Calculated properties

CsKCN2 (Cm) by r2SCAN meta-GGA → quadrupole coupling size (K) 1.14 MHz, highest NQR line (K) 0.634 MHz, field gradient Vzz (C) -3.82 ×10²¹ V/m², field gradient's asymmetry (C) 0.02
CuHg2GaS4 (I-4) by r2SCAN meta-GGA → quadrupole coupling size (Ga) 2.91 MHz, highest NQR line (Ga) 1.46 MHz, field gradient Vzz (S) 4.55 ×10²¹ V/m², field gradient's asymmetry (S) 0.95, quadrupole coupling size (S) 7.63 MHz, highest NQR line (S) 4.35 MHz
AlAgK2As2 (Ibam) by r²SCAN+rVV10 → quadrupole coupling size (As) 11.3 MHz, highest NQR line (As) 5.64 MHz
IrNi2MgB (P4/mmm) by r2SCAN meta-GGA → quadrupole coupling size (Ni) 13.9 MHz, highest NQR line (Ni) 7.18 MHz, field gradient Vzz (B) -0.45 ×10²¹ V/m², field gradient's asymmetry (B) 0.00, quadrupole coupling size (B) 0.444 MHz, highest NQR line (B) 0.222 MHz
Ca4Al6O16S (I-4) by r2SCAN meta-GGA → quadrupole coupling size (S) 0.288 MHz, highest NQR line (S) 0.144 MHz
L10 NiCo by r2SCAN meta-GGA → quadrupole coupling size (Ni) 3.46 MHz, highest NQR line (Ni) 1.73 MHz
CuPt4La2Sb3 (P-4m2) by r2SCAN meta-GGA → quadrupole coupling size (Cu) 11.9 MHz, highest NQR line (Cu) 5.93 MHz
InAu4MgSc2 (R-3m) by r2SCAN meta-GGA → quadrupole coupling size (Mg) 1.90 MHz, highest NQR line (Mg) 0.571 MHz, field gradient Vzz (In) 2.13 ×10²¹ V/m², field gradient's asymmetry (In) 0.00, quadrupole coupling size (In) 39.8 MHz, highest NQR line (In) 6.64 MHz
CrLaBa2O6 (C2/m) by r²SCAN+U → quadrupole coupling size (La) 21.9 MHz, highest NQR line (La) 4.53 MHz, field gradient Vzz (Cr) 9.15 ×10²¹ V/m², field gradient's asymmetry (Cr) 0.56, quadrupole coupling size (Cr) 33.2 MHz, highest NQR line (Cr) 17.4 MHz
CoCl2·6H2O (C2/m) by r²SCAN+U+rVV10 → quadrupole coupling size (Cl) 10.2 MHz, highest NQR line (Cl) 5.12 MHz
ZnLaSi2 (I4_1/amd) by r2SCAN meta-GGA → quadrupole coupling size (Zn) 8.80 MHz, highest NQR line (Zn) 2.35 MHz
C22H34CoN2O20Zn (P-1) by r²SCAN+U+rVV10 → quadrupole coupling size (Zn) 4.09 MHz, highest NQR line (Zn) 1.09 MHz, field gradient Vzz (Co) -10.4 ×10²¹ V/m², field gradient's asymmetry (Co) 0.67, quadrupole coupling size (Co) 106 MHz, highest NQR line (Co) 21.6 MHz
Bi2Rb3SbTe6 (C2/m) by r²SCAN+rVV10 → quadrupole coupling size (Sb) 9.73 MHz, highest NQR line (Sb) 2.92 MHz
CoZnMg14O16 (P4/mmm) by r²SCAN+U → quadrupole coupling size (Co) 109 MHz, highest NQR line (Co) 23.4 MHz
Rb2NaYbF6 (R-3) by r2SCAN meta-GGA → quadrupole coupling size (Na) 0.056 MHz, highest NQR line (Na) 0.028 MHz, field gradient Vzz (F) 1.18 ×10²¹ V/m², field gradient's asymmetry (F) 0.25
LiIr(SO4)2 (C2/m) by r2SCAN meta-GGA → quadrupole coupling size (S) 5.34 MHz, highest NQR line (S) 2.70 MHz